DFT results

With HSE06 on r²SCAN geometries, we obtain for a Zn atom (bonded to 4 O; 2.68 Å from the defect) at interstitial H (charge +1; as a hydroxyl; nearest metals Zn at 2.3 Å, Zn at 2.4 Å, Zn at 2.6 Å, Zn at 2.7 Å and Zn at 2.8 Å) in amorphous In-Zn-O with In:Zn = 1:5 (remark: such values missed their lab check; a learned potential made the glass; includes a lasting rearrangement of the glass; the sign means little, as η is near 1) a nuclear quadrupole coupling constant C_Q of ⁶⁷Zn of 11.5 MHz.
Calculations on a Zn atom (bonded to 4 O; 2.44 Å from the defect) at interstitial H (charge +1; as a hydroxyl; nearest metals Zn at 2.4 Å, Zn at 2.5 Å, Ga at 2.6 Å, Zn at 2.7 Å and Ga at 3.0 Å) in amorphous Ga-Zn-O with Ga:Zn = 2:1 with r²SCAN (remark: such values missed their lab check; a learned potential made the glass; includes a lasting rearrangement of the glass) yield a nuclear quadrupole coupling constant C_Q of ⁶⁷Zn of 23.3 MHz and a quadrupolar asymmetry of 0.89.
Calculations on a Zn atom (bonded to 4 O at 1.93 to 2.05 Å) in amorphous In-Zn-O with In:Zn = 1:1 (defect-free, quenched sample 6) with HSE06 on r²SCAN geometries (remark: such values missed their lab check; a learned potential made the glass) yield a nuclear quadrupole coupling constant C_Q of ⁶⁷Zn of 17.9 MHz.
Calculations on a Zn atom (bonded to 4 O; 3.63 Å from the defect) at an O vacancy with one H 4.0 Å away (charge -1; as H on metal; the missing O was bonded to 1 In, 1 Ga and 1 Zn; the metals nearest to the vacant site are Ga at 1.4 Å, In at 1.7 Å, Zn at 2.2 Å, Zn at 3.3 Å and In at 3.5 Å) in InGaZnO4 (amorphous) with r²SCAN (remark: such values missed their lab check; a learned potential made the glass; metals trap two of the electrons, and in HSE06 such forms are almost never as stable as charge +1) yield a nuclear quadrupole coupling constant C_Q of ⁶⁷Zn of -22.4 MHz and a quadrupolar asymmetry of 0.36.
With HSE06 on r²SCAN geometries, we obtain for a Zn atom (bonded to 4 O; to 5 O without the defect; 2.28 Å from the defect) at an O vacancy holding one H (charge +1; as H on metal; the missing O was bonded to 1 In, 1 Ga and 2 Zn; nearest metals In at 2.0 Å, Zn at 2.1 Å, Zn at 2.3 Å, Ga at 2.5 Å and In at 3.6 Å) in amorphous oxide with a metal composition of In:Ga:Zn = 3:2:1 (remark: such values missed their lab check; a learned potential made the glass; includes a lasting rearrangement of the glass) a nuclear quadrupole coupling constant C_Q of ⁶⁷Zn of 16.6 MHz.
Calculations on a Zn atom (bonded to 4 O; 3.61 Å from the defect) at an O vacancy holding one H (charge -1; as H on metal; the missing O was bonded to 1 In and 3 Zn; nearest metals Zn at 1.9 Å, Zn at 2.0 Å, Zn at 2.1 Å, In at 2.2 Å and Zn at 3.1 Å) in amorphous In-Zn-O with In:Zn = 1:3 with HSE06 on r²SCAN geometries (remark: such values missed their lab check; a learned potential made the glass; it may ionize in a larger cell; metals trap two of the electrons, and in HSE06 such forms are almost never as stable as charge +1) yield a nuclear quadrupole coupling constant C_Q of ⁶⁷Zn of -17.6 MHz.
With r²SCAN, we obtain for a Zn atom (bonded to 4 O at 1.96 to 2.01 Å) in amorphous Ga-Zn-O with Ga:Zn = 1:2 (defect-free, quenched sample 3) (remark: such values missed their lab check; a learned potential made the glass; the sign means little, as η is near 1) a nuclear quadrupole coupling constant C_Q of ⁶⁷Zn of -4.5 MHz and a quadrupolar asymmetry of 0.93.
Calculations on a Zn atom (bonded to 4 O; 2.66 Å from the defect) at interstitial H (charge -1; as H on metal; nearest metals Ga at 1.6 Å, Zn at 1.8 Å, In at 2.5 Å, Zn at 2.7 Å and Ga at 3.1 Å) in amorphous In-Ga-Zn oxide (In:Ga:Zn = 4:1:1) with r²SCAN (remark: such values missed their lab check; a learned potential made the glass; usually not the lowest form at this charge; includes a lasting rearrangement of the glass) yield a nuclear quadrupole coupling constant C_Q of ⁶⁷Zn of -20.2 MHz and a quadrupolar asymmetry of 0.42.
Calculations on a Zn atom (neighbours O at 1.85, 1.89 and 1.98 Å; nearest metal Zn at 2.91 Å; 2.8 Å from the defect) at interstitial H (charge +1; as a hydroxyl; nearest metals Zn at 2.3 Å, In at 2.7 Å, Zn at 2.8 Å, In at 2.9 Å and Zn at 3.0 Å) in amorphous In-Zn-O with In:Zn = 1:2 with HSE06 on r²SCAN geometries (remark: such values missed their lab check; a learned potential made the glass; includes a lasting rearrangement of the glass) yield a nuclear quadrupole coupling constant C_Q of ⁶⁷Zn of 52.2 MHz and a quadrupolar asymmetry of 0.50.
With r²SCAN, we obtain for a Zn atom (bonded to 4 O; 3.24 Å from the defect) at interstitial H (charge +1; as a hydroxyl; nearest metals Zn at 2.4 Å, In at 2.5 Å, Zn at 2.7 Å, In at 2.8 Å and Ga at 2.8 Å) in amorphous oxide with a metal composition of In:Ga:Zn = 3:1:2 (remark: such values missed their lab check; a learned potential made the glass) a nuclear quadrupole coupling constant C_Q of ⁶⁷Zn of -24.8 MHz and a quadrupolar asymmetry of 0.78.
With HSE06 on r²SCAN geometries, we obtain for a Zn atom (neighbours O at 1.95, 1.95 and 2.04 Å; H at 1.59 Å; nearest metal Zn at 2.98 Å; 1.59 Å from the defect) at interstitial H (charge -1; as H on metal; nearest metals Zn at 1.6 Å, Ga at 2.1 Å, Ga at 2.4 Å, Zn at 3.0 Å and Zn at 3.1 Å) in amorphous Ga-Zn oxide (Ga:Zn = 1:1) (remark: such values missed their lab check; a learned potential made the glass; usually not the lowest form at this charge) a nuclear quadrupole coupling constant C_Q of ⁶⁷Zn of -17.6 MHz and a quadrupolar asymmetry of 0.35.
With LAK on r²SCAN geometries, we obtain for a Zn atom (bonded to 4 O; 2.81 Å from the defect) at an O vacancy with one H 2.1 Å away (charge -1; as H on metal; the missing O was bonded to 1 Ga and 2 Zn; the metals nearest to the vacant site are Ga at 1.4 Å, Zn at 1.7 Å, Zn at 1.7 Å, Zn at 2.9 Å and Ga at 3.2 Å) in amorphous Ga-Zn-O with Ga:Zn = 1:5 (remark: such values missed their lab check; a learned potential made the glass; metals trap two of the electrons, and in HSE06 such forms are almost never as stable as charge +1) a nuclear quadrupole coupling constant C_Q of ⁶⁷Zn of 27.4 MHz.